Computed values

crystal & symmetry & system & theory & remark & result \\
\hline
shorted capacitor of monoclinic (P21/c) ZrO2 (001) between Ti-ended TiN(111) electrodes & - & 8 cation planes thick, clamped to the polar phase's lattice, twofold axis a along the polar phase's long axis, rock-salt TiN strained to fit the film, abrupt single-domain model & r2SCAN+rVV10 & the same calculation in HSE06 missed its lab check & electron barrier height averaged over both interfaces 0.44 eV; two-interface average hole barrier Φ$_{h}$ 3.81 eV \\
bare Co(0001) & - & reaction Ru(tmm)(CO)3 → C7H5O3Ru* + H* (by C-H scission; Ru(tmm)(CO)3 = tricarbonyl(trimethylenemethane)ruthenium) at a full inhibitor layer of acetic acid (bound by AcOH → C2H3O2* + ½ H2; 6.8 per nm²), 1.47 nm² cell & r2SCAN+rVV10 & not checked against measurements; an unconfirmed saddle; the inhibitors move aside, over an unknown barrier & E$_{TS}$ − E(separated reactants) 2.55 eV; activation barrier relative to the adsorbed state 2.88 eV; shift of the transition-state energy by the inhibitor, inhibited less uninhibited surface, each at its best site 4.94 eV \\
Cu$_{2}$O(111) (clean surface) & - & surface O atom (bonded to H and 3 Cu; 0.1 Å below the adsorbate-free surface's top heavy atom) beside reacted HCl (split into Cl (on Cu) and H (on O)), coverage 0.81 × 10¹⁴ cm⁻² & HSE06 ΔSCF on r2SCAN+rVV10 geometries & its lab check passed, but had no case like this; another termination may be more stable; the surface is metastable, as it has a lower form; includes a rearrangement of the slab; other products may be lower & O 1s BE (vs. E$_{vac}$ of the adsorbate-free surface, one-point calibration to experiment) 537.92 eV; O 1s core-level shift with respect to the substrate line 2.25 eV \\
scandium-doped wurtzite GaN (50% of cation sites) & - & (0001) film, +1% biaxial strain, one Ga$_{24}$Sc$_{24}$N$_{48}$ SQS & DFT-r2SCAN & not checked against measurements & a 3.417 Å; lattice constant c 5.048 Å \\
amorphous phase of In-Ga-Zn-O with 1:1:2 cation stoichiometry & - & O atom (of a hydroxyl; neighbours Zn at 1.93 Å (which has 4 O), Zn at 2.05 Å (5 O), Zn at 2.06 Å (4 O); H at 0.984 Å; 0.98 Å from the defect) at interstitial H (charge +1; as a hydroxyl; nearest metals Zn at 2.3 Å, Zn at 2.6 Å, Zn at 2.6 Å, In at 2.7 Å and In at 2.8 Å) & LAK ΔSCF on r2SCAN geometries & a learned potential made the glass; without the cell's charged background, about 0.2 eV higher per unit of positive charge & XPS chemical shift ΔE$_{b}$ of the O 1s level relative to its mean in the defect-free film 1.37 eV \\
gas-phase reaction Zr(nPr)4 → Zr(nPr)3 + nPr & - & - & PBE0-D3(BJ) & not checked against measurements & bond dissociation enthalpy (BDE) at 298 K 283.0 kJ/mol; reaction entropy change at 298 K, 1 bar 195 J/(mol K) \\
the gas-phase reaction ZnCl2 + H2O → ZnCl(OH) + HCl & - & - & ωB97M-V & - & magnitude of the imaginary vibrational frequency at the first-order saddle point 297 cm^-1; internuclear distance of the partially broken O-H bond in the activated complex 1.510 Å; internuclear distance of the partially broken Zn-Cl bond in the activated complex 2.613 Å; interatomic distance between chlorine and hydrogen in the transition state, for the bond that forms 1.381 Å; interatomic distance between zinc and oxygen in the transition state, for the bond that forms 1.829 Å \\
the reaction Ti(CH2)Cl3* → TiCl3* + CH2* on Si-terminated C49-TiSi2(021) (axes a < c < b) & - & - & harmonic transition-state theory on optB88-vdW//rev-vdW-DF2 & the same calculation in rev-vdW-DF2 missed its lab check on barriers; the surface itself rearranges & log10 k$_{b}$ (s⁻¹ per site, unit coverages) at 300 °C 6.6 \\
SiO$_{2}$(101) (α-cristobalite, OSiMe3: 2.4 nm⁻², OH: 2.4 nm⁻²) & - & Cl atom (bonded to C of the surface; accepting an H bond from O) of reacted ClF3 (split into CH3Cl (with CH3 from the slab, with no bond to the surface), CH3F (with CH3 from the slab, with no bond to the surface) and 2 × F (on Si)), coverage 0.61 × 10¹⁴ cm⁻² & HSE06 ΔSCF on r2SCAN+rVV10 geometries & its lab check passed, but had no case like this; one of several forms of this termination; other products may be lower & Cl 2p3/2 BE (vs. E$_{vac}$ of the adsorbate-free surface, one-point calibration to experiment) 204.84 eV \\
La3Pt4Zn4 & Immm & r2SCAN structure, axes a < b < c & DFT-HSE06 & - & areal ballistic conductance for transport normal to the (111) plane 0.468 ×10¹⁵ S/m² \\
hcp Ru(0001) / 3 atomic planes of Ta-terminated rock-salt TaN(111) / CsCl-type NiAl(110) junction & - & films in order from the bottom, supercell of 21/16/11 surface cells, strained ≤ 2.9% to match, close-packed rows of each film at 11° then 11° to those of the film below & r2SCAN + Landauer transport & this method missed its lab check on sharp joins of pure metals; an idealized interface & RA product 1.48 fΩ m²; R̄ (incident from bottom Ru) 74.1 %; average reflection probability of electrons arriving from the overlying NiAl 56.7 %; Landauer G/A 0.4417 ×10¹⁵ S/m² \\
gaseous TiCpH & - & name: (cyclopentadienyl)hydridotitanium & CCSD(T)//ωB97X-D3(BJ) & not checked against measurements; a ground state's spin is unsure; more diffuse functions might bind the anion more & adiabatic electron affinity EA_ad 0.24 eV; vertical detachment energy of the anion 0.24 eV \\